Q: What does r2SCAN give for C at the Cu(111)/Mo(110) coincidence interface (most stable site, one solute atom per 1.11 nm², matched at 10:8 surface cells, rotated by 5.3°, Mo strained by 0.3% and -1.7%) (remark: an idealized interface, with no sites tried inside the Mo)?
A: The d_min(C-Cu) at the C solute is 1.93 Å, the d_min(C-Mo) at the C solute is 2.06 Å, the Bader charge on the C solute atom is -1.31 e and the Voronoi volume V_V of solute C is 8.3 Å^3.